{"compound": "Lu4S5O3", "space_group": "Cm", "method": "r2SCAN+D4", "remark": "doubtful: the cell and its end members may not have kept one structure", "enthalpy of mixing ΔH_mix from the C2/m end members LuO2 and LuS2 [meV/atom]": 90.48}